Simulation summary

a-InGaZnO4 model prepared by cooling at 3 K/ps, In atom (with a share of the trapped electrons; neighbours O at 2.09, 2.20, 2.37 and 2.59 Å; nearest metal Ga at 2.75 Å; 2.71 Å from the defect) at interstitial H (charge -1; as a hydroxyl; nearest metals Zn at 2.2 Å, In at 2.6 Å, Ga at 2.6 Å, In at 2.7 Å and In at 2.8 Å) by DFT (r2SCAN) (remark: not checked against measurements; a learned potential made the glass; metals trap two of the electrons, and in HSE06 such forms are almost never as stable as charge +1; includes a lasting rearrangement of the glass; without the cell's charged background, about 0.2 eV higher per unit of positive charge; with the core hole its sign may differ) → initial-state In 1s binding-energy shift (relative to its element's mean in the defect-free film) 0.20 eV, initial-state In 1s binding-energy shift (relative to the same atom without the defect) -0.08 eV